First-principles data

HSE06 hybrid DFT run on SnPbSi4CGe5 in No. 146 (remark: doubtful: it includes the strain energy of another functional's geometry) finished: formation energy = 0.32 eV/atom
DFT-LDA run on LaTaP2 in R-3m (remark: doubtful: it includes the strain energy of another functional's geometry) finished: formation energy = -1.11 eV/atom
r2SCAN+rVV10 run on In3Ga2AsSb4 in No. 160 finished: formation energy = -0.21 eV/atom
AM05 run on Cu2SiSeS2 in No. 9 (remark: doubtful: it includes the strain energy of another functional's geometry) finished: formation energy = -0.36 eV/atom
HSE06 hybrid DFT run on Ti5Nb4Ir in P4/mmm (remark: doubtful: it relaxed to a cell whose proportions differ from the given one's by over 8%) finished: formation energy = -0.12 eV/atom
MACE-MPA-0 (machine-learned potential) run on C3H7PO2 in P-1 (remark: doubtful: it includes the strain energy of another functional's geometry) finished: formation energy = -0.46 eV/atom
MACE-MPA-0+D3(BJ) (machine-learned potential) run on Bi4Sb2Se3 in No. 164 finished: formation energy = -0.20 eV/atom
r2SCAN meta-GGA run on MnFe8Pt2Ni in Pmm2 (remark: doubtful: it includes the strain energy of another functional's geometry) finished: formation energy = -0.01 eV/atom